Calculated properties

orthorhombic PtAgSe4 [Imma, #74]; r2SCAN+rVV10; reflectance (450 nm): 40 %; reflectance (550 nm): 46 %; reflectance (633 nm): 44 %; reflectance (650 nm): 43 %